We ran PBEsol on the CoNaF₃(110) surface in Cmcm, No. 63 (11.4 Å film) (remark: doubtful: the cell isn't fully relaxed) and found that its γ_surf is 0.60 J/m2.